| compound | space group | system | theory | computed widest gap near the Fermi level [eV] | computed gap between filled and empty levels [eV] |
|---|---|---|---|---|---|
| 2H-AlCuO2 | P63/mmc | neutral aluminum-on-copper antisite (AlCu), 32 atoms per supercell | PBEsol+D3(BJ) | 0.719 | 0.000 |